Simulation summary

When monticellite (CaMgSiO$_{4}$) is calculated with DFT (r2SCAN), the atomisation energy per atom is 6.05 eV/atom.
We ran DFT (r2SCAN) on tetragonal BaMn$_{2}$P$_{2}$ [I4/mmm, No. 139] and found that its atomisation energy per atom is 4.11 eV/atom.
When antifluorite Li$_{2}$Se [Fm$\bar{3}$m, No. 225] (r²SCAN-relaxed geometry) is calculated with AFQMC, the atomisation energy per atom is 3.43 eV/atom. When it is measured, the cohesive energy is 3.34 eV per atom (heats of formation).
We ran DFT (r2SCAN) on triclinic CuWO$_{4}$ and found that its atomisation energy per atom is 5.67 eV/atom.